Computed values

tetragonal (P42/nmc) ZrO2 with B on 6.25% of the cation sites and compensating vacancies on 1.56% of the O sites, stress-free, one quasi-random Zr30B2O63 cell / r²SCAN+rVV10 (remark: the tetragonal cell is distorted, and is tetragonal only on average) / cell volume normalized per cation site 33.57 Å^3
gas-phase ion-pair formation e⁻ + Ni(CO)3(NCMe) → Ni(CO)2(NCMe)⁻ + CO⁺ + e⁻, NCMe: acetonitrile / r²SCAN-D4//ωB97X-D3(BJ) (remark: not checked against measurements) / thermochemical onset at 0 K 14.51 eV
clean Si(001)-2x1, neutral Ge atom on Si's site, cell cross-section 2.36 nm² parallel to the surface / rev-vdW-DF2//r²SCAN+rVV10 (remark: r2SCAN+rVV10 missed its lab check) / segregation energy from the ninth to the sixth atomic layer, negative if favourable 0.00 eV
gas-phase reaction P(NHtBu)3 → P(NH2)(NHtBu)2 + Me2C=CH2 / transition-state theory on ωB97M-V//PBE0-D3(BJ) (remark: not checked against measurements) / log10 of the high-pressure-limit rate constant in s⁻¹ at 200 °C -18.0 / log10 of the high-pressure-limit rate constant in s⁻¹ at 300 °C -12.5 / log10 of the high-pressure-limit rate constant in s⁻¹ at 400 °C -8.6
the aqueous equilibrium [TiO(H2O)5]²⁺ + C2H5NO2 ⇌ [TiO(C2H5NO2)(H2O)4]²⁺ + H2O, ligand, in any protonation state: glycinate / r²SCAN-D4/SMD//B3LYP-D4 with no outer waters (remark: not checked against measurements, and ωB97M-V/SMD's mean absolute error on binding constants is 8.1 log units) / log K at 25 °C 4.9
reaction NiCl* → Ni* + Cl* on the Ni/Si-terminated NiSi(111) surface / harmonic transition-state theory on RPBE//rev-vdW-DF2 (remark: the saddle has no imaginary mode on a rigid slab; the surface itself rearranges; the barrier may be too low, as DFT didn't follow the whole path) / log10 of the forward rate constant in s⁻¹ at 200 °C 6.5 / log10 of the forward rate constant in s⁻¹ at 300 °C 7.5 / log10 of the forward rate constant in s⁻¹ at 400 °C 8.3 / base-10 logarithm of the per-site reverse rate constant in s⁻¹ at 300 °C and unit coverages 5.6
rutile TiO2 with 2 Ti replaced by Al and 2 by Sb in a supercell of 8 formula units, lowest arrangement found, stress-free, space group Cmmm, the ideal rutile cell's axes a ≤ b / PBEsol on r²SCAN+rVV10 geometries (remark: not checked against measurements) / average BEC of Ti along a 4.70 e / bb component of the Born effective charge tensor averaged over Ti sites 4.70 e / average Born effective charge of Ti along the c axis 7.40 e / average BEC of Al along a 3.79 e / bb component of the Born effective charge tensor averaged over Al sites 3.79 e / average Born effective charge of Al along the c axis 3.38 e
OH-terminated amorphous Ta2O5 (4.7 OH nm⁻²), reaction O-H* + MoCl5 → O-MoCl4* + HCl at a full inhibitor layer of acetic acid (bound by AcOH + OH* → C2H3O2* + H2O; 3.9 per nm²), less one molecule per cell,, in-plane cell area 1.27 nm², pressure of the gas 10 Pa / transition-state theory on optB88-vdW//r²SCAN+rVV10 (remark: not checked against measurements; one patch of a glass that a learned potential made; the slab has a lower form; with estimated vibrations) / log10(r_net / s⁻¹) per site at 250 °C, competing reactions neglected 3.3 / log10(r_net / s⁻¹) per site at 400 °C, competing reactions neglected 4.0 / log10(r_net / s⁻¹) per site at 550 °C, competing reactions neglected 3.8